First-principles data

Formula & Symmetry & Case & lab value & Theory & Remark & Formation energy from the elements [eV/atom] \\
\hline
Pt3SSe5 & Cm & - & - & rev-vdW-DF2 & - & -0.39 \\
CsRbCa2Bi2 & P4mm, #99 & - & - & r2SCAN+D3(BJ) & doubtful: it includes the strain energy of another functional's geometry & -0.91 \\
ordered W0.5Mo0.5Ni & P4/mmm, #123 & - & - & DFT (r2SCAN) & - & 0.09 \\
dinickel germanide (Ni2Ge) & Pnma, #62 & - & formation enthalpy -26.3 kcal/mol, or -0.38 eV/atom (298 K) & PET-OMat-S (machine-learned potential) & - & -0.30 \\
Ca2Pd6B & Fm-3m & - & - & hybrid DFT (HSE06) & doubtful: it includes the strain energy of another functional's geometry & -0.81 \\
ordered W0.5Mo0.5O3 & P4/mmm, #123 & - & - & DFT (PBEsol) & - & -2.07 \\
barium iron tantalate (Ba2FeTaO6) & P4/mmm, #123 & - & - & DFT (PBEsol) & not the ground state & -2.69 \\
Nb5Te2 & I4/mmm, #139 & - & - & mBEEF & doubtful: it includes the strain energy of another functional's geometry & -0.25 \\
UMn2Sn2 & I4/mmm & - & - & PET-OMat-S (machine-learned potential) & not the ground state; doubtful: it relaxed to a cell whose proportions differ from the given one's by over 8% & 0.17 \\
Cu2HgSiSeTe3 & Cm, #8 & ordered Cm structure with 50% unlike-atom pairs & - & DFT (PBEsol) & - & -0.07 \\
TiVS2 & P312, #149 & - & - & DFT (PBEsol) & - & -1.31 \\
Sc2CoAl & P4/mmm, #123 & - & - & MACE-MPA-0 (machine-learned potential) & - & -0.42 \\
LaAuO3 & Ama2, #40 & - & - & SevenNet-l3i5 (machine-learned potential) & - & -1.89 \\
Yb4Sb2O & I4/mmm, #139 & - & - & MACE-MPA-0 (machine-learned potential) & - & -1.76 \\
TeAsBr & P3m1 & - & - & RPA@r2SCAN & - & -0.28 \\
Cd6ZnTe7 & R3m & - & - & vdW-DF2 & doubtful: it includes the strain energy of another functional's geometry & -0.41 \\
Mo2Se & P-3m1, #164 & - & - & DFT (LDA) & doubtful: it includes the strain energy of another functional's geometry & 0.16 \\
Hf3Sc3Ru4Ir2 & P4/mmm, #123 & - & - & SevenNet-l3i5 (machine-learned potential) & - & -0.88 \\
L12 VCo3 & - & - & - & DFT (LDA) & doubtful: it includes the strain energy of another functional's geometry & -0.27 \\
K3SiTe3 & C2/m, #12 & - & - & DFT (PBEsol) & - & -0.79 \\
SnGe2C3Si2 & P1, #1 & - & - & PET-OMat-S (machine-learned potential) & - & 0.38 \\
HfZrOsCo & F-43m & - & - & DFT (PBEsol) & - & -0.46 \\
Na2Pt3O4 & Immm & - & - & LAK & doubtful: it includes the strain energy of another functional's geometry & -1.08 \\
ZnCdHg4S2Se4 & Cm, #8 & - & - & DFT (PBEsol) & - & -0.34 \\
Zr2PtPd3Si4 & P-4m2 & - & - & SCAN & doubtful: it includes the strain energy of another functional's geometry & -0.88 \\
Ag9Al5Si & R3 & - & - & DFT (PBEsol) & - & 0.00 \\
La4YZr3Bi2Sb2 & C2, #5 & - & - & r2SCAN+D3(BJ)-ATM & doubtful: it includes the strain energy of another functional's geometry & -0.84 \\
Ti2FeIr2PdTl2 & P-4m2 & - & - & DFT (r2SCAN) & - & -0.14 \\
Ta2WAl & P4/mmm & - & - & optPBE-vdW & - & -0.11 \\
CaScSn6 & P4/mmm, #123 & - & - & PET-OMat-S (machine-learned potential) & - & -0.34 \\
ordered In0.5Al0.5Ag3 & P4/mmm, #123 & - & - & GAM & - & 0.01 \\
Ti5Mo3C2N2 & C2, #5 & - & - & PET-OMat-S (machine-learned potential) & - & -0.75 \\